[r2SCAN+SOC] cubic VFe4Pt in F-43m, no. 216: spin magnetization = 1.24 T
[r2SCAN+SOC] trigonal Ti2MnCo3 in P-3m1, no. 164: spin magnetization = 0.91 T
[r2SCAN+SOC] cubic CuMn4AlSe8 in F-43m, no. 216: spin magnetization = 0.63 T
[r2SCAN+SOC] cubic Fe3RhO in Pm-3m, no. 221: spin magnetization = 1.92 T